Computed values

| Formula | Case | Method | Remark | EB(Hf 4f7/2) (adsorbate-free surface E_vac = 0, calibrated to one experimental line) [eV] |
|---|---|---|---|---|
| hydroxylated (001) surface of monoclinic HfO₂ with 7.6 bridging OH groups per nm² | Hf atom (bonded to 4 Cl, and to 3 O of the surface) of intact adsorbed HfCl4, surface coverage 0.95 nm⁻² | PBEsol ΔSCF on r²SCAN+rVV10 geometries | its lab check passed, but had no case like this; partly dissociated, with a bond stretched by over 18%; its calibration, in a metal, may not carry over; less sure for a transition metal in a compound | 21.53 |